amorphous 1:3:2 indium-gallium-zinc oxide, In atom (bonded to 5 O; 3.54 Å from the defect) at an O vacancy holding one H (charge -1; as H on metal; the missing O was bonded to 1 In and 2 Ga; nearest metals Ga at 1.5 Å, Ga at 1.7 Å, In at 2.7 Å, Zn at 3.1 Å and In at 3.5 Å) by HSE06 on r2SCAN geometries (remark: such values missed their lab check, which had only other elements; a learned potential made the glass; metals trap two of the electrons, and in HSE06 such forms are almost never as stable as charge +1) => ¹¹⁵In nuclear quadrupole coupling constant (C_Q) -224 MHz
zinc blende GaAs (#216), Fe interstitial, 1×10^20 uncharged defects per cm³, each with 2 unpaired electrons by PBEsol (partly with r2SCAN force constants) + T-matrix and Boltzmann transport (remark: the same calculation in r2SCAN missed its lab check; leaves out scattering by the defect's spin or reorientation) => avg. phonon-defect scattering rate (ΔIFC only, f = 0.5 THz) 0.054 ns⁻¹, avg. phonon-defect scattering rate (ΔIFC only, f = 1 THz) 1.2 ns⁻¹, avg. phonon-defect scattering rate (ΔIFC only, f = 1.5 THz) 19 ns⁻¹, avg. phonon-defect scattering rate (ΔIFC only, f = 2 THz) 69 ns⁻¹, avg. phonon-defect scattering rate (ΔIFC only, f = 3 THz) 44 ns⁻¹, avg. phonon-defect scattering rate (ΔIFC only, f = 4 THz) 8.1 ns⁻¹
gaseous InI3 by RPBE//r2SCAN+rVV10 (remark: only r2SCAN+rVV10 has a lab check's verdict) => dimerisation energy per dimer formed, with bound dimers negative -0.48 eV
dissociative attachment (e + WBr → W + Br⁻, gas phase) by CCSD(T)//ωB97X-D3(BJ) (remark: not checked against measurements; a ground state's spin is unsure) => thermochemical onset at 0 K 0.27 eV